{"formula": "Ti(CH3CH(CH2)O)(CH3CH(CH3)O) adsorbed on Si/Ti-terminated C54-TiSi2(131) (axes a < b < c)", "xc": "rev-vdW-DF2", "net Bader charge on the adsorbate [e]": -0.53, "work function change on adsorption (one adsorbate per 1.11 nm²) [eV]": -1.09, "highest harmonic wavenumber of the adsorbate [cm-1]": 3020}